Calculated properties

Compound  Symmetry  Case  Theory  Remark  Result
HfO2 (orthorhombic, Pca21, polar) with 6.25% of the anions replaced by S  -  stress-free conditions, Hf32O60S4 computational cell, concerted polarization reversal of the whole cell via the tetragonal state  GGA-PBEsol  the same calculation in r2SCAN+rVV10 missed its lab check; the tetragonal structure is distorted; real films switch at far lower fields  intrinsic coercive field from the maximum slope of the switching path, forward 18.0 MV/cm; ideal coercive field from the steepest point of the switching energy profile, backward 18.0 MV/cm
a Ga vacancy near the interface of HfO2 on GaN(0001)  -  4.2 Å into the GaN from interface 2, the N face, (000-1), of GaN against HfO2, at a site bonded to 4 N  HSE  one site in one model  net spin polarization N↑ − N↓ in charge state -3 0.00 μB; minimum nitrogen–nitrogen separation across the vacancy in the -3 charge state 3.47 Å
AlN(0001) slab with three F adatoms per four first-layer Al atoms  -  surface Al atom (bonded to 3 N, and to Br of the adsorbate; 1.8 Å below the adsorbate-free surface's top heavy atom) beside intact adsorbed HBr, 1.00 nm⁻² coverage  PBEsol ΔSCF on r²SCAN+rVV10 geometries  its lab check passed, but had no case like this; the slab has an unscreened polarization field; the slab's own field lowers the top's lines by roughly 0.55 eV against the substrate's; its calibration, in a metal, may not carry over; at best metastable, as a reacted form is lower; a bond of the surface opens  Al 2p3/2 BE (vs. E_vac of the adsorbate-free surface, one-point calibration to experiment) 80.14 eV
interstitial O near the interface of monoclinic ZrO2(001) on amorphous SiO2  -  3.6 Å into the monoclinic ZrO2 from interface 1, bonded to 1 O + 3 Zr at charge +2, bonded to 3 Zr at charge -2  HSE  one site in one model; the defect moves or rebonds away from this site; its depth differs with its charge; this method missed its lab check  disproportionation energy U_eff for 2 D^q → D^(q+1) + D^(q−1), q = +1 -0.86 eV; disproportionation energy U_eff for 2 D^q → D^(q+1) + D^(q−1), q = 0 1.67 eV
(110) surface of germanium with every outermost atom terminated by a single hydrogen atom  -  etch step (*Ge)(*GeH)GeBr2 → the surface without it + GeBr2(g) (GeBr2 leaving; once the site has reacted with 1 HBr), periodic slab with a lateral area of 1.36 nm²  transition-state theory on rev-vdW-DF2//r²SCAN+rVV10  r2SCAN+rVV10 missed its lab check on barriers  log₁₀ k at 25 °C (barrier crossing, k in s⁻¹) 5.5; log₁₀ k at 250 °C (barrier crossing, k in s⁻¹) 9.2; log₁₀ k at 600 °C (barrier crossing, k in s⁻¹) 11.2
wurtzite Zn0.67Mg0.33O(0001) capacitor with short-circuited Mo(110) electrodes  -  8 cation planes thick, ordered alloy with zigzag chains of the rarer cation, bcc Mo strained to fit the film, single domain, planes counted from the interface that the polarization points away from  r²SCAN+rVV10  not checked against measurements; the electrode is strained by up to 5.3%; an interface reacted  polar cation–anion off-centring along the film normal in cation layer 7 0.61 Å; polar cation–anion off-centring along the film normal in cation layer 8 0.59 Å
amorphous In-Ga-Zn oxide (In:Ga:Zn = 2:1:3)  -  O atom (bonded to 2 In and 2 Zn; 2.96 Å from the defect) at interstitial H (charge +1; as a hydroxyl; nearest metals Zn at 2.4 Å, Zn at 2.4 Å, In at 2.5 Å, In at 2.6 Å and In at 2.7 Å)  HSE06 on r²SCAN geometries  such values missed their lab check; a learned potential made the glass  oxygen-17 quadrupolar coupling C_Q 4.14 MHz
F-43m InSb host with arsenic incorporated at 3.12% of the antimony lattice positions (4.5×10²⁰ cm⁻³)  -  neutral dopants in a periodic supercell, lattice constants fixed at the undoped r2SCAN+rVV10 values, without SOC  r²SCAN  not checked against measurements  ratio of doped to pristine conduction band velocity where E_F would lie with one electron per dopant, corrected for the array's zone folding 0.99; unfolded conduction band (CB) weight at the Fermi level for an electron density equal to the dopant density 98 %; As-projected weight of the conduction band at the E_F expected for one electron per dopant 2.2 %; wavefunction weight of the undoped conduction band on the replaced atom, at the nominal Fermi level for one electron per impurity atom 1.4 %
otherwise H-terminated Si(110)  -  band of the bend of SiH bonded to three Si (2 modes per cell) at the reacting site before the step Cl* + H* → HCl(g) (at two top atoms that face each other across a trough (Ge-Cl and Ge-H)), lateral cell size 1.3 nm²  r²SCAN+rVV10  -  intensity-weighted mean harmonic frequency 625 cm-1; harmonic band position after H → D exchange 467 cm-1
cubic Y2O3  Ia-3  Ca on Y's site next to N on O's site, charge +1, spin 1/2, on the Y site with 6 O at a mean 2.28 Å, about C1 symmetry, nucleus: O with 4 Y at 2.22 to 2.35 Å, 3.01 Å from the atom with the most spin  HSE  the sign means little, as η is near 1  electric quadrupole interaction constant eQV_zz/h of O-17 -0.54 MHz; quadrupolar asymmetry parameter η_Q 1
bare monoclinic HfO2(-111)  -  band of the umbrella of CH3 bonded to N (mixed with the antisymmetric deformation of CH3 bonded to Si; 4 modes per cell) at the reacting site after the step SiMe2(NMe2)2 → SiMe2(NMe2)* + NMe2*, 1.3 nm² cell  r²SCAN+rVV10  not checked against measurements; the product may have lower forms  IR intensity per cell with the field normal to the surface 0.7 km/mol
InAl3P4  P-43m  Li on In's site, an ordered alloy, with the pure elements as reservoirs  HSE  not checked against measurements  formation energy with the Fermi level at midgap 1.27 eV; equilibrium charge state for a mid-gap Fermi level -2 e; energy of formation for net charge 0 with the electron chemical potential at the VBM 2.35 eV; energy of formation for net charge -1 with the electron chemical potential at the VBM 2.79 eV; energy of formation for net charge -2 with the electron chemical potential at the VBM 3.67 eV
the reaction SiCl4* → SiCl3* + Cl* on Si-terminated tetragonal MoSi2(112) precovered with 8.1 CO per nm²  -  1.24 nm² cell  harmonic transition-state theory on r²SCAN+rVV10//rev-vdW-DF2  the same calculation in rev-vdW-DF2 missed its lab check on clean surfaces' barriers; the surface itself rearranges; the layer rearranges into a lower form than its reference; an adsorbed state may be short-lived; the layer has a lower arrangement that the search missed; counts from the reactant's rearranged layer; the top may be too high, as its layer is in a higher form than the reactant's; may include a further rebuilding of the surface; may be too fast, as any rise to the separated fragments isn't counted  log10 of the forward rate constant in s⁻¹ at 200 °C -2.5; log10 of the forward rate constant in s⁻¹ at 300 °C 0.0; log10 of the forward rate constant in s⁻¹ at 400 °C 1.8
h-BN  -  C_B–Mg_B complex, at the measured lattice, charge +1, C1 symmetry, local vibrational mode: the only one, mainly a stretch of N-C  r²SCAN  may lie within the host's longitudinal optical band  Δω_harm (¹⁴N → ¹⁵N at an N site 1.31 Å from the defect C) -12.4 cm-1
wurtzite GaN with Be on 16.7% of the cation sites and Hf on 16.7% of the cation sites  -  stress-free, one quasi-random Ga32Be8Hf8N48 cell, single domain  r²SCAN+rVV10  not checked against measurements  piezoelectric stress coefficient e33 1.90 C/m²; piezoelectric stress coefficient e31 -0.52 C/m²; piezoelectric stress coefficient e15 -0.19 C/m²; e31,f -1.34 C/m²
ZrHfO4  Pc  W_Hf–H_i complex, orthorhombic (polar), alternately stacked (001) planes of Hf and Zr, defect charge -1, C1 point symmetry  RPBE at r²SCAN's lattice  -  H-W bond distance at the defect site 1.716 Å
a-In–Ga–Zn–O with cation ratio In:Ga:Zn = 3:1:2  -  In atom (with a share of the trapped electrons; neighbours O at 2.17, 2.26, 2.30 and 2.36 Å; nearest metal Zn at 2.75 Å; 2.96 Å from the defect) at interstitial H (charge -1; as a hydroxyl; nearest metals In at 2.5 Å, In at 2.6 Å, Zn at 2.6 Å, Zn at 2.7 Å and Zn at 2.7 Å)  LAK on r²SCAN geometries  such values missed their lab check, which had only other elements; a learned potential made the glass; metals trap two of the electrons, and in HSE06 such forms are almost never as stable as charge +1; includes a lasting rearrangement of the glass  nuclear quadrupole interaction constant C_Q(¹¹⁵In) -249 MHz; η_Q 0.77
reaction hfac* → CF3C(O)CC(CF3)O* + H* on Al/Cu-terminated η2-CuAl(001) (axes b < c < a)  -  hfac: hexafluoroacetylacetonate  optB88-vdW//rev-vdW-DF2  the same calculation in rev-vdW-DF2 missed its lab check; a much lower path may exist  forward activation barrier from the adsorbed reactant 1.91 eV
α-cristobalite SiO2(101) with a single-silanol surface concentration of 4.9 × 10¹⁴ cm⁻²  -  reaction O-InEt2* + H2O → O-InEt(OH)* + C2H6 (co-reactant's ligand exchange; following O-H* + InEt3 → O-InEt2* + C2H6; the grafted In is bonded to one O and one OH of the surface), periodic cell with a 1.63 nm² cross section  HSE06-D3(BJ)//r²SCAN+rVV10  not checked against measurements; includes a rearrangement of the surface  reactant adsorption energy (negative if bound) -0.76 eV
cubic NiSi2  Fm-3m  Cu diffusion via vacancies, Si-site substitutional–vacancy pair, vacancy also on the Si site  r²SCAN  not checked against measurements  solute–vacancy binding energy (positive = attractive) -0.20 eV
the aqueous reaction H2O + Sn(OH)3(OSnF3) → SnF3(OH) + Sn(OH)4  -  undissociated molecules at 1 mol/L in pure water, no explicit solvent  LC-ωPBE-D3(BJ)/SMD//B3LYP-D4  checked against only a few measurements  Gibbs free energy of reaction at 25 °C -7.4 kJ/mol
gas-phase dissociation SiCl3(hfac) → SiCl2(hfac) + Cl  -  hfac: hexafluoroacetylacetonato  B2GP-PLYP-D3(BJ)//ωB97X-D3(BJ)  not checked against measurements  BDE at 0 K 2.47 eV
amorphous indium zinc oxide with an atomic In:Zn ratio of 2:1  -  In atom (bonded to 5 O at 2.06 to 2.24 Å) (the higher in coupling of 2 such), pristine structure from quench run 8  HSE06 on r²SCAN geometries  such values missed their lab check, which had only other elements; a learned potential made the glass  nuclear quadrupole interaction constant C_Q(¹¹⁵In) 104 MHz
amorphous In-Ga oxide (In:Ga = 1:5)  -  O atom (bonded to 1 In and 2 Ga; 2.92 Å from the defect) at interstitial H (charge -1; as H on metal; nearest metals Ga at 1.5 Å, Ga at 3.0 Å, Ga at 3.0 Å, Ga at 3.2 Å and Ga at 3.3 Å)  HSE06 on r²SCAN geometries  such values missed their lab check; a learned potential made the glass; usually not the lowest form at this charge  oxygen-17 quadrupolar coupling C_Q 4.76 MHz
HfSiO4  I41/amd  F on O's site next to a vacancy of Hf, charge 0, spin 1/2, about C1 symmetry, nucleus: Hf with 8 O at 1.97 to 2.39 Å, 2.39 Å from the atom with the most spin  PBEsol on HSE06 geometries  this charge is never the stable one  N↑ − N↓ in the atom's Voronoi cell -0.008 electrons
P adatom on the Si-terminated ZrSi2(021) surface  -  b > a > c, P at 1.6 atoms nm⁻², global-minimum site  rev-vdW-DF2  this method missed its lab check on pure metals  P chemisorption energy (gas ref. PH3 − 3/2 H2, exothermic negative) -1.49 eV
gaseous Mo(CH3O)I3  -  -  PBE0-D3(BJ)//ωB97X-D3(BJ)  the singlet is spin-contaminated, so the true gap may be twice this  S–T gap (E_singlet − E_triplet) 32.2 kJ/mol
SiO2 film on (1-100)-oriented 4H-SiC  -  O atom (bonded to 2 Si at 1.63 to 1.65 Å with an angle of 123°; 3.4 Å from the defect's centre; 0.3 Å into the amorphous SiO2 from the interface) at interstitial H (charge 0; spin moment 1 μB; 0.1 Å into the 4H-SiC from the interface) in a stack  r²SCAN ΔSCF on HSE06 geometries  atoms' shifts narrowly missed their lab check; one small model of the interface; the mean of any spin-split line  O 1s core-level shift with respect to the mean binding energy in the interior of a-SiO2 without the defect -0.65 eV
Ag-substituted polar orthorhombic Hf0.5Zr0.5O2 with Ag on 6.25% of cation sites and 4.69% of the O sites vacant to compensate it  -  no applied stress, random alloy modelled by one Hf15Zr15Ag2O61 SQS, single-domain, axis convention: 1 the longest axis, 3 parallel to P on the fluorite-referenced branch  r²SCAN  not checked against measurements; functionals disagree widely  piezoelectric stress coefficient e33 -0.44 C/m²
c-ZrO2 (100) slab in vacuum (Fm-3m, 6 cation layers)  -  double-sided H2O adsorption, 1 per side per 26 Å² cell  LDA on r²SCAN+rVV10 geometries  not checked against measurements; the film left that phase as it relaxed, and what it became depends on the search  surface excess energy per unit area relative to the parent crystal and gaseous H2O at 0 K, averaged over both sides 0.134 J/m^2; energy above the monoclinic bulk (space group P21/c), with H2O referenced to the free molecule at 0 K 130.8 meV per cation
the reactant complex of the gas-phase ligand exchange Ru(CH2CHCH2)2(cod) + AlCl3 → Ru(CH2CHCH2)(cod)Cl + Al(CH2CHCH2)Cl2  -  singlet; cod: 1,5-cyclooctadiene  ωB97X-D3(BJ)  -  ΔS with respect to the free reactants at 298 K and 1 bar -164.4 J/(mol K); q_Hirshfeld (first reactant fragment) 0.33 e
vacant O site near the interface of orthorhombic-phase HfO2(100) on amorphous Al2O3  -  3.9 Å deep in the a-Al2O3 layer measured from interface 2, bonded to 3 Al  HSE  one site in one model; a metastable level; this method missed its lab check  ε(+1/0) above the valence band of orthorhombic-phase HfO2 3.47 eV; (+1/0) transition level below the conduction band minimum of orthorhombic HfO2 2.56 eV; (+1/0) charge transition level above the a-Al2O3 VBM 3.08 eV; separation between the amorphous Al2O3 conduction-band edge and the +1/0 trap level, E_C − E_t 2.36 eV